Computed values

* native copper oxide, modeled as Cu2O(100) with 5.6 bridging OH groups per nm², versus SiOCH, modeled as methylated amorphous SiO2 with 2.8 Si-CH3 and 1.4 OH groups per nm², initial uptake of bis(ethylcyclopentadienyl)ruthenium after the inhibitor acetic acid (100 Pa; a layer with a one-molecule gap in each cell wherever it stays, which leaves SiOCH with none), precursor pressure of 10 Pa: transition-state theory on r2SCAN+rVV10 (no better than guessing on published processes) (remark: this method missed its lab check on sticking probabilities; first steps on ideal surfaces, not a film's selectivity; one patch of a glass that a learned potential made; the slab may have a lower form; this approach missed its lab check on selectivity; uptake on SiOCH may be too high; uptake on oxidised Cu may be too low) log10 of the uptake rate on oxidised Cu over that on SiOCH (250 °C) 5.3, log10 of the uptake rate on oxidised Cu over that on SiOCH (350 °C) 3.8
* wurtzite BeO (space group P6_3mc), nitrogen-for-oxygen substitution, neutral charge state, 1 unpaired electron, defect concentration 1 × 10²⁰ cm⁻³, T = 300 K, RTA: r2SCAN + T-matrix and Boltzmann transport (remark: this method missed its lab check; leaves out scattering by the defect's spin or reorientation) phonon frequency (below which 50% of the heat is carried) 11 THz, phonon mean free path (below which 50% of the heat is carried) 58 nm
* an isolated pair of neutral Cd and Xe atoms, lowest electronic state found, relative to the separate atoms: scalar-relativistic Hartree-Fock (remark: not checked against measurements) interaction energy (2.4 Å apart) 3.018 eV, interaction energy (2.6 Å apart) 1.880 eV, interaction energy (2.8 Å apart) 1.198 eV, interaction energy (3 Å apart) 0.773 eV, interaction energy (3.25 Å apart) 0.450 eV, interaction energy (3.5 Å apart) 0.261 eV
* low-density SiO2 glass, one CO2 molecule, most stable site in a single supercell, center 3 Å from the nearest unperturbed host atom, shortest guest–host distance d(C–O) = 3.01 Å: PBE0-D3(BJ) on r2SCAN+rVV10 geometries (remark: not checked against measurements; the glass is a bond-switching model) solution energy (from the free gas, negative if bound) -0.39 eV